| formula | space group | functional | formation energy [eV per atom] |
|---|---|---|---|
| Al3GaSb2Bi2 | Fmm2 | r²SCAN | -0.13 |
| tetragonal C1 Mo1 V1 | I-42d | LDA | -0.28 |